DFT results

| Crystal | Space group | System | Theory | Remark | Ionization energy [eV] | expt. |
|---|---|---|---|---|---|---|
| CdZn2S2Se | R3m | (11-20) surface, 3.9 Å film | DFT-LDA | - | 6.34 | - |
| AlMg$_2$NaS$_4$(100) surface | I-42m | 12.0-Å-thick slab | OFR2 | - | 5.90 | - |
| BeHgMgS$_3$(11-20) surface | P3m1 | 3.9-Å-thick slab | GGA-PBEsol | - | 5.95 | - |
| AuCaSb(11-20) surface | P6$_3$mc | 4.6-Å-thick slab | r²SCAN | doubtful | 4.26 | - |
| AlN$_2$Y(010) surface | Pna2$_1$ | 10.5-Å-thick slab | mBEEF | - | 4.17 | - |
| Ca$_2$SnTe$_3$(11-20) surface | P-3m1 | 11.1-Å-thick slab | HISS | - | 4.49 | - |
| Sb$_2$SeTe$_2$ | P-1 | nanosheet, 2L | DFT-LDA | - | 5.16 | - |
| AsI$_6$Li$_2$Tl | - | film, in (11-20) orientation,, ~11 Å thick, indexed on the ordered crystal's axes, outermost I replaced by Br | GGA-PBEsol | doubtful: a label or description may not fit the structure that was computed | 6.16 | - |
| Al$_4$AsP$_3$(11-20) surface | P3m1 | 5.8-Å-thick slab | GGA-PBEsol | - | 5.66 | - |
| alpha-tin(II) oxide | P4/nmm | nanosheet, 2L | r²SCAN | - | 4.69 | SnO (P4/nmm): ionisation energy 4.65 eV (film, p-type, measured in air, photoelectron spectroscopy in air) |
| gallium orthotantalate(110) surface | C2/m | 7.2-Å-thick slab | HSE | - | 8.14 | - |
| Ag$_2$GeS$_2$Te(100) surface | Imm2 | 6.2-Å-thick slab | HISS | - | 6.08 | - |
| CsVSSe2 | P-1 | (010) surface, 6.6 Å film | GGA-PBEsol | - | 3.95 | - |
| S$_2$Sb | - | $\mathrm{Bi_{S}}$ defect (next to 1 Sb) in a sheet, 1 in every 20 substituted | r²SCAN | doubtful | 4.75 | - |
| Cd4ZnTe5 | Cm | (010) surface, 4.5 Å film | N12 | - | 5.17 | - |
| Na$_2$O$_6$TeZr(11-20) surface | R-3 | 11.1-Å-thick slab | r²SCAN | - | 6.81 | - |
| Cu$_2$GaInSe$_2$Te$_2$(100) surface | C2 | 5.9-Å-thick slab | GGA-PBEsol | - | 4.76 | - |
| Pb$_6$STe$_5$(10-10) surface | P-3m1 | 7.8-Å-thick slab | vdW-DF-cx | - | 4.80 | - |
| Br$_3$ClCs$_2$Hg(100) surface | Immm | 8.2-Å-thick slab | DFT-LDA | - | 5.31 | - |
| iron tetraphosphide | - | film, in (110) orientation,, with a thickness of about 9 Å | mBEEF | - | 5.79 | - |
| In2PBi | I-42d | (110) surface, 6.7 Å film | r²SCAN | - | 4.71 | - |
| AgBaNaSe$_4$Sn(100) surface | I-4 | 14.8-Å-thick slab | GGA-PBEsol | - | 5.33 | - |
| HfSeTe | F-43m | (001) surface, 10.9 Å film | HSE | - | 5.57 | - |
| Al$_2$O$_7$Rb$_2$Sb$_2$(10-10) surface | P-3m1 | 14.8-Å-thick slab | PBEsol+D3(BJ) | - | 3.79 | - |
| RbKCl2 | Fm-3m | (110) surface, 10.8 Å film | PBEsol+D3 | - | 5.36 | - |
| CsCaMnCl6 | C2 | (100) surface, 6.9 Å film | DFT-LDA | - | 6.89 | - |
| Cd$_4$HgS$_4$Te(100) surface | Imm2 | 6.4-Å-thick slab | r²SCAN | - | 5.36 | - |
| InPSZn(11-20) surface | R3m | 16.0-Å-thick slab | r2SCAN+D3(BJ) | - | 5.58 | - |
| Br$_6$NaTa | C2/m | nanosheet, layer number N = 1 | r²SCAN | - | 7.25 | - |
| CdZnS2 | Cm | (010) surface, 3.9 Å film | PBEsol+D3 | - | 6.14 | - |
| Pt$_4$S$_3$Se$_5$ | Pm | nanosheet, 2L | HSE06+D3 | doubtful | 5.57 | - |
| calcium metagermanate perovskite(001) surface | Pnma | 10.5-Å-thick slab | r²SCAN | - | 6.42 | - |